Q: What does DFT-r2SCAN give for Pt-for-Ti substitution at the TiSi$_2$(010)/Si(001) interface, TiSi$_2$ in the C54 phase (1.35×10¹⁴ per cm²) (remark: another sort of site lies lower; the contact is strongly strained; an idealized interface; this method failed its lab check)?
A: The energy change on moving the impurity from the main interface site to a substitutional site in the silicon interior is 1.72 eV, the energy on the substitutional site in the first atomic layer of Si relative to the main interface site is -1.68 eV, the substitutional site energy on the Ti site in the first atomic layer of C54-TiSi$_2$, relative to the main interface site is 0.35 eV, the ΔE(X_Ti, layer 2 of C54-TiSi$_2$), referenced to the main interface site is 0.00 eV and the substitutional impurity energy on the Ti site in bulk C54-TiSi$_2$, relative to the main interface site is 0.97 eV.

Task: estimate the DFT-HSE06 result for interstitial oxygen at the interface of germanium grown on (110)-oriented silicon (1.59×10¹⁴ per cm²).
Answer: interstitial site energy in the bulk-like region of Si, referenced to the main interfacial site 0.03 eV, energy at an interstitial site in the interface with respect to the main interfacial site 0.00 eV and interstitial site energy in the bulk-like region of Ge, referenced to the main interfacial site 1.60 eV

Task: estimate the DFT-HSE06 result for Ge substituting for Ga at the Pt(110)/β-Ga$_2$O$_3$(100) interface (1.89×10¹⁴ per cm²) (remark: a lone dopant may differ; an idealized interface; the same calculation in r2SCAN failed its lab check on Si and Ge).
Answer: substitutional impurity energy on the Ga site in bulk β-Ga$_2$O$_3$, relative to the main interface site 1.25 eV, ΔE(X_Ga, 4th atomic layer of β-Ga$_2$O$_3$) vs. main interface site 0.54 eV and relative energy of the impurity substituting for Ga in the first β-Ga$_2$O$_3$ atomic layer, referenced to the main interface site 0.00 eV

Q: What does DFT-r2SCAN give for Si(110)/CoSi$_2$(110) heterointerface with C atoms occupying Si sites (1.59×10¹⁴ per cm²) (remark: another sort of site lies lower; the contact is strongly strained; a lone dopant may differ; an idealized interface; this method failed its lab check)?
A: The energy change on moving the impurity from the main interface site to a substitutional site in the silicon interior is 0.21 eV, the E(Si site, 5th atomic layer of Si) − E(main interface site) is 0.19 eV, the relative energy (Si site in the 3rd Si atomic layer vs. main interface site) is 0.14 eV, the energy for Si-site substitution in the second atomic layer of Si with respect to the main interfacial site is 0.00 eV, the energy on the substitutional site in the first atomic layer of Si relative to the main interface site is 0.25 eV and the energy at an interstitial site in the interface with respect to the main interfacial site is -0.12 eV.

Task: estimate the DFT-HSE06 result for C49-TiSi$_2$(021)/Si(110):Sb_Si, interface site (1.19×10¹⁴ per cm²) (remark: the contact is strongly strained; an idealized interface; the same calculation in r2SCAN failed its lab check).
Answer: energy change on moving the impurity from the main interface site to a substitutional site in the silicon interior 1.52 eV, relative energy (Si site in the 3rd Si atomic layer vs. main interface site) 1.02 eV, energy on the substitutional site in the first atomic layer of Si relative to the main interface site 0.00 eV and substitutional impurity energy on the Si site in bulk C49-TiSi$_2$, relative to the main interface site 1.55 eV

Task: estimate the DFT-r2SCAN result for Sn impurity on the Ga site at the Pt(311)/GaN(10-10) interface (2.02×10¹⁴ per cm²) (remark: a lone dopant may differ; an idealized interface; this method failed its lab check on Si and Ge).
Answer: site energy when replacing gallium in the interior of GaN, with the main interface site taken as zero 2.29 eV, ΔE (replacing Ga in GaN atomic layer 6, with respect to the main interface site) 1.77 eV, E$_{rel}$ (replacing Ga, GaN atomic layer 3, ref. main interface site) 1.11 eV, energy for Ga-site substitution in the second GaN atomic layer with respect to the main interfacial site 0.70 eV and E(Ga site, 1st atomic layer of GaN) − E(main interface site) 0.00 eV

Task: estimate the DFT-r2SCAN result for interstitial Cl at the NiSi(001)/Si(001) interface (1.12×10¹⁴ per cm²) (remark: another sort of site lies lower; the contact is strongly strained; an idealized interface; this method failed its lab check).
Answer: interstitial site energy in the bulk-like region of Si, referenced to the main interfacial site 2.87 eV, energy at an interstitial site in the interface with respect to the main interfacial site 0.00 eV, energy on the substitutional site in the first atomic layer of Si relative to the main interface site 0.09 eV, interstitial energy in the NiSi interior with respect to the main interface site 4.86 eV and site energy when replacing silicon in the interior of NiSi, with the main interface site taken as zero 2.99 eV

Q: What does DFT-r2SCAN give for Cu interstitial at the TiSi(111)/Si(001) interface (1.12×10¹⁴ per cm²) (remark: another sort of site lies lower; a nearly equal site gives another shift; an idealized interface; this method failed its lab check)?
A: The interstitial site energy in the bulk-like region of Si, referenced to the main interfacial site is 1.60 eV, the energy at an interstitial site in the interface with respect to the main interfacial site is 0.00 eV, the energy on the substitutional site in the first atomic layer of Si relative to the main interface site is -0.32 eV, the interstitial energy in the TiSi interior with respect to the main interface site is 2.10 eV and the site energy when replacing silicon in the interior of TiSi, with the main interface site taken as zero is 1.17 eV.

Q: What does DFT-HSE06 give for SiO$_2$/Si(111):F_i, abrupt interface (1.95×10¹⁴ per cm²) (remark: another sort of site lies lower; energies inside the insulator are largely the cost of charging the slab; an idealized interface; this method failed its lab check)?
A: The interstitial site energy in the bulk-like region of Si, referenced to the main interfacial site is 1.20 eV, the energy at an interstitial site in the interface with respect to the main interfacial site is 0.00 eV and the ΔE(X_O, interface) vs. main interface site is -0.80 eV.

Task: estimate the DFT-r2SCAN result for arsenic impurity on the Si site at a graded Si(111)/SiO$_2$ interface (1.95×10¹⁴ per cm²) (remark: a nearly equal site gives another shift; energies inside the oxide are probably several eV too high; an idealized interface; this method failed its lab check).
Answer: energy change on moving the impurity from the main interface site to a substitutional site in the silicon interior 0.01 eV, E(Si site, 6th atomic layer of Si) − E(main interface site) 0.05 eV, relative energy (Si site in the 3rd Si atomic layer vs. main interface site) 0.01 eV, energy on the substitutional site in the first atomic layer of Si relative to the main interface site 1.48 eV, energy for Si-site substitution in the second atomic layer of Si with respect to the main interfacial site 0.00 eV and site energy when replacing silicon in the interior of SiO$_2$, with the main interface site taken as zero 6.21 eV

Task: estimate the DFT-HSE06 result for O impurity on the N site at the Pd(001)/GaN(0001) interface (1.42×10¹⁴ per cm²) (remark: a lone dopant may differ; an idealized interface; the same calculation in r2SCAN failed its lab check on Si and Ge).
Answer: site energy when replacing nitrogen in the interior of GaN, with the main interface site taken as zero 1.77 eV, relative energy E$_{rel}$ at the nitrogen site in the 4th atomic plane of GaN (main interface site as reference) 0.69 eV and energy for N-site substitution in the second GaN atomic layer with respect to the main interfacial site 0.00 eV

Q: What does DFT-r2SCAN give for Sc in place of Ti at the interface of C54-TiSi2(311) on Si(111) (1.3×10¹⁴ per cm²) (remark: the contact is strongly strained; an idealized interface; this method failed its lab check)?
A: The interstitial site energy in the bulk-like region of Si, referenced to the main interfacial site is 3.14 eV, the substitutional site energy on the Ti site in the first atomic layer of C54-TiSi$_2$, relative to the main interface site is 0.00 eV and the substitutional impurity energy on the Ti site in bulk C54-TiSi$_2$, relative to the main interface site is 0.62 eV.